Computed values

When the cobalt interstitial in wurtzite gallium nitride (charge +2, spin 3/2, about C3v symmetry, nucleus: Ga with 4 N at 1.84 to 2.09 Å and 1 Co at 2.33 Å, 2.33 Å from the atom with the most spin, mean of 3 alike) is calculated with PBEsol on HSE06 geometries (remark: the isotropic part lacks core polarization), the gallium-69 contact hyperfine constant is -18.5 MHz and the b(⁶⁹Ga) (axial hf term, A∥ = a + 2b) is 0.97 MHz.